gaseous PtH, name: platinum monohydride / PBE0-D3(BJ)//ωB97X-D3(BJ) (remark: not checked against measurements; includes a large, rough spin-orbit shift) / vertical EA: 1.29 eV / AEA: 1.30 eV / first VDE of the corresponding monoanion: 1.29 eV
gaseous Co(NO), name: nitrosylcobalt / PBE0-D3(BJ)//ωB97X-D3(BJ) (remark: not checked against measurements; a ground state's spin is unsure; lacks the spin-orbit correction; a species has a lower electronic state than the one used) / vertical EA: 0.71 eV
gaseous RuO3, name: ruthenium trioxide / B2GP-PLYP-D3(BJ)//ωB97X-D3(BJ) (remark: not checked against measurements; spin-contaminated) / vertical EA: 2.01 eV / AEA: 2.44 eV
gaseous GeBr2I, name: dibromoiodogermyl radical / ωB97M-V//ωB97X-D3(BJ) (remark: not checked against measurements; probably a little low, as the bonds to iodine come out too short) / vertical EA: 3.01 eV / first VDE of the corresponding monoanion: 4.25 eV
gaseous PtBr(CO), name: bromo(carbonyl)platinum / r2SCAN-D4//ωB97X-D3(BJ) (remark: not checked against measurements; includes a large, rough spin-orbit shift) / vertical EA: 3.48 eV / AEA: 3.70 eV
gaseous WF, name: tungsten monofluoride / PBE0-D3(BJ)//ωB97X-D3(BJ) (remark: not checked against measurements) / vertical EA: 1.05 eV / AEA: 1.04 eV / first VDE of the corresponding monoanion: 1.09 eV
gaseous GaFI, name: fluoroiodogallium / PBE0-D3(BJ)//ωB97X-D3(BJ) (remark: not checked against measurements; probably a little low, as the bonds to iodine come out too short) / vertical EA: 2.37 eV / first VDE of the corresponding monoanion: 3.31 eV
gaseous Fe(CO)4(NH3), name: amminetetracarbonyliron / PBE0-D3(BJ)//ωB97X-D3(BJ) (remark: not checked against measurements) / vertical EA: 0.40 eV / anion vertical detachment energy (anion consists of loosely bound fragments): 3.03 eV
gaseous Ru(OMe)2, name: dimethoxoruthenium / CCSD(T)//ωB97X-D3(BJ) (remark: not checked against measurements) / vertical EA: 1.42 eV / AEA: 1.56 eV / first VDE of the corresponding monoanion: 1.68 eV
gaseous CoBr(CO)3, name: bromotricarbonylcobalt / r2SCAN-D4//ωB97X-D3(BJ) (remark: not checked against measurements; the double hybrid and the other functionals disagree; a ground state's spin is unsure) / vertical EA: 1.68 eV
gaseous Fe(CO)3(NCMe), name: (acetonitrile)tricarbonyliron / B2GP-PLYP-D3(BJ)//ωB97X-D3(BJ) (remark: not checked against measurements; spin-contaminated; an electronic state is unsure) / vertical EA: -0.05 eV
gaseous ZrCp, name: (cyclopentadienyl)zirconium / ωB97M-V//ωB97X-D3(BJ) (remark: not checked against measurements; a ground state's spin is unsure; spin-contaminated) / vertical EA: 0.60 eV / AEA: 0.64 eV
gaseous Ni(CO)2(PMe3), name: dicarbonyl(trimethylphosphine)nickel / B2GP-PLYP-D3(BJ)//ωB97X-D3(BJ) (remark: not checked against measurements; the double hybrid and the other functionals disagree; spin-contaminated) / vertical EA: -1.20 eV / AEA: -0.86 eV / first VDE of the corresponding monoanion: -0.73 eV
gaseous W(NH2)3, name: triamidotungsten / CCSD(T)//ωB97X-D3(BJ) (remark: not checked against measurements; spin-contaminated) / vertical EA: 0.43 eV / AEA: 0.49 eV / first VDE of the corresponding monoanion: 0.45 eV
gaseous MoF5Cl, name: chloropentafluoromolybdenum / CCSD(T)//ωB97X-D3(BJ) (remark: not checked against measurements; a large triples correction) / vertical EA: 3.94 eV / AEA: 4.39 eV / first VDE of the corresponding monoanion: 4.67 eV
gaseous [CuI]2, name: copper monoiodide dimer / ωB97M-V//ωB97X-D3(BJ) (remark: not checked against measurements; probably a little low, as the bonds to iodine come out too short) / vertical EA: 0.44 eV / vertical detachment energy of the rearranged anion: 2.22 eV